First-principles data

- antimony substituting for silicon at the (211) twin boundary in C11b MoSi2, solute swapped for a Si atom 2.5 Å from the plane of the boundary, one per 0.85 nm² of boundary area: r2SCAN (remark: not checked against measurements) energy change on moving the solute from a substitutional site in bulk MoSi2 to the segregation site -0.26 eV
- Sb occupying Si sites at the coincidence-lattice interface of tetragonal MoSi2(110) against N-terminated TiN(111), on the most loosely packed Si site, 0.71 nm²/solute, 4:9 matched surface cells, rotated 0.1°, TiN strained by 0.9%/0.6%: r2SCAN (remark: not checked against measurements; an idealized interface, with no sites tried inside the TiN) energy change on moving the solute from a substitutional site in bulk MoSi2 to the segregation site -1.77 eV